Computed values

Crystal & Case & Theory & d_Si-Ge (new bond, final state) [angstrom] & d_Cl-Si (new bond, final state) [angstrom] \\
\hline
H-terminated Si(001)-(2×1) except at the reaction site & reaction SiH3Cl(g) → SiH3* + Cl* (dissociative adsorption; SiH3 goes to the Ge atom and Cl to the Si atom) at the two atoms of one dimer (bare Si and bare Ge), periodic surface cell, 2.36 nm² & r²SCAN+rVV10 & 2.38 & 2.09 \\